Simulation summary

Hf5S3Se5Te2 in P3m1, +3% biaxial strain in the (0001) plane by DFT-LDA -> electronic density of states near the Fermi level (within about 0.4 eV) 0.216 states/eV per atom
Zr₃O in R3̄c by r2SCAN meta-GGA -> electronic density of states near the Fermi level (within about 0.4 eV) 0.524 states/eV per atom
Sn₃TeSe₈ in R3̄m by rVV10 -> electronic density of states near the Fermi level (within about 0.4 eV) 0.336 states/eV per atom, VRH shear modulus G 14.68 GPa, Young's modulus E in the Hill approximation 37.94 GPa, elastic tensor component C11 80.11 GPa, elastic tensor component C12 27.14 GPa, elastic tensor component C13 15.37 GPa
Ti₃TeSe in Cmcm by rMS-RPBEl -> electronic density of states near the Fermi level (within about 0.4 eV) 0.685 states/eV per atom
IrMo in P4/mmm by r2SCAN meta-GGA -> electronic density of states near the Fermi level (within about 0.4 eV) 0.556 states/eV per atom
Ru₃Nb₂ in I4/mmm by r2SCAN meta-GGA -> electronic density of states near the Fermi level (within about 0.4 eV) 0.650 states/eV per atom, Γ-point frequency of the computational cell's topmost phonon branch 262.3 cm-1
TaHf₃Se₆Te₂ in P2/m by r2SCAN+rVV10 -> electronic density of states near the Fermi level (within about 0.4 eV) 0.282 states/eV per atom
MnTi₄Hf in P1̄ by AM05 -> electronic density of states near the Fermi level (within about 0.4 eV) 1.000 states/eV per atom
TaMnRu2 in P4/mmm by PBEsol+SOC -> electronic density of states near the Fermi level (within about 0.4 eV) 0.614 states/eV per atom, max. atomic spin moment ms 3.240 Bohr magnetons, maximum magnitude of the site-projected orbital moment 0.035 Bohr magnetons
Ga₃TiN₄ in Pm3̄m by HSE06 hybrid DFT -> electronic density of states near the Fermi level (within about 0.4 eV) 0.205 states/eV per atom
Re₂WO₈ in P3̄m1 by TASK -> electronic density of states near the Fermi level (within about 0.4 eV) 0.340 states/eV per atom
body-centered cubic V by vdW-DF3-opt2 -> electronic density of states near the Fermi level (within about 0.4 eV) 1.662 states/eV per atom
Co₂Ti₂Y in Fmmm by DFT (PBEsol) -> electronic density of states near the Fermi level (within about 0.4 eV) 0.846 states/eV per atom
ZnAg3Zr4Bi4 in I4mm, on the lattice of Mg3ZnZr4Bi4 by r2SCAN meta-GGA -> electronic density of states near the Fermi level (within about 0.4 eV) 0.762 states/eV per atom
Ba3Cr2S6 in I4/mmm by PBEsol+SOC -> electronic density of states near the Fermi level (within about 0.4 eV) 0.353 states/eV per atom, max. atomic spin moment ms 2.783 Bohr magnetons, maximum magnitude of the site-projected orbital moment 0.030 Bohr magnetons
AlHf₂C in C2/m by DFT (PBEsol) -> electronic density of states near the Fermi level (within about 0.4 eV) 0.329 states/eV per atom, Γ-point frequency of the computational cell's topmost phonon branch 637.6 cm-1
Pt₂RuFe in P4/mmm by PBEsol+SOC -> electronic density of states near the Fermi level (within about 0.4 eV) 1.151 states/eV per atom, max. atomic spin moment ms 2.858 Bohr magnetons, maximum magnitude of the site-projected orbital moment 0.070 Bohr magnetons
PtZrSe₂Te₂ in C2/m by optB88-vdW -> electronic density of states near the Fermi level (within about 0.4 eV) 0.282 states/eV per atom
WAlS4 in Cmmm by SOGGA -> electronic density of states near the Fermi level (within about 0.4 eV) 0.514 states/eV per atom
MoZrS₄ in Pmmn, under uniaxial strain of +2.4% in the [100] direction by OFR2 -> electronic density of states near the Fermi level (within about 0.4 eV) 0.592 states/eV per atom
Gd₂BaO₃ in C2/m by HISS -> electronic density of states near the Fermi level (within about 0.4 eV) 0.281 states/eV per atom, max. atomic spin moment ms 7.009 Bohr magnetons
Pt₃MnO₆ in Cmmm by DFT (PBEsol) (remark: not the ground state) -> electronic density of states near the Fermi level (within about 0.4 eV) 0.250 states/eV per atom, DOS spin polarization near EF 2.45 %, max. atomic spin moment ms 4.192 Bohr magnetons
Al₃Fe₂ in I4/mmm by DFT-LDA -> electronic density of states near the Fermi level (within about 0.4 eV) 0.941 states/eV per atom, max. atomic spin moment ms 0.001 Bohr magnetons
In₃AlZn₂Zr₆ in I4mm by DFT (PBEsol) -> electronic density of states near the Fermi level (within about 0.4 eV) 0.707 states/eV per atom, VRH shear modulus G 52.31 GPa, Young's modulus E in the Hill approximation 135.0 GPa, elastic tensor component C11 154.8 GPa, elastic tensor component C12 80.12 GPa, elastic tensor component C13 84.11 GPa